First-principles data

GeNiPdSi (Pmc2₁)
functional: RPBE
electronic DOS in a window of about ±0.2 eV centered on the Fermi energy: 0.294 states/eV per atom

C₃Hf₂Nb (P3̄m1)
functional: DFT (PBE)
V/N: 12.1 Å^3/atom

AlO₃Sc (R32)
functional: LAK
computed bandgap energy: 5.26 eV

Ba2Mn2NiF10 (C2/m)
functional: PBE+U
largest local spin magnetic moment μ_spin: 4.670 μB

Al₄MgO₈Zn (F4̄3m), +3.6% (001) biaxial strain
functional: vdW-DF2
computed Eg^dir: 4.301 eV

CuRb₅Se₃ (P6̄2m), +2% (112̄0) biaxial strain
functional: DFT (PBE)
average electron effective mass: 0.22 mₑ

BaPtP (P213)
functional: DFT (PBE)
electronic DOS in a window of about ±0.4 eV centered on the Fermi energy: 0.401 states/eV per atom

Mg₃O₅Zn₂ (R3̄m), at a pressure of 4 GPa
functional: DFT (PBE)
harmonic mean of the directional hole effective masses: 1.174 mₑ

NaSb (P21/c), -1.5% uniaxial strain along [100]
functional: DFT (PBE)
maximum distance from Sb to its first-shell neighbors: 3.385 Å
average lateral strain: 0.529 %

AgBiO3 (R-3), -0.8% biaxial strain in the (0001) plane
functional: RPBE
remark: doubtful
electronic DOS in a window of about ±0.2 eV centered on the Fermi energy: 0.212 states/eV per atom

NbSbTe₄ (P6̄m2), at a pressure of 1 GPa
functional: PBE+D3(BJ)
electronic DOS in a window of about ±0.2 eV centered on the Fermi energy: 0.866 states/eV per atom

FeO₃Sb (P4mm)
functional: vdW-DF-cx
average electron effective mass: 2.95 mₑ

Sn2SSe3 (C2/m)
functional: r2SCAN+rVV10
remark: doubtful
average electron effective mass: 0.29 mₑ

Al₃InP₄ (P3m1), +3% (112̄0) biaxial strain
functional: DFT (PBEsol)
average electron effective mass: 0.38 mₑ

Br₈CdHg₃ (P4̄2m)
functional: PBE+D3(BJ)
harmonic mean of the directional hole effective masses: 0.657 mₑ

In4BP5 (Cm)
functional: r2SCAN meta-GGA
average electron effective mass: 0.32 mₑ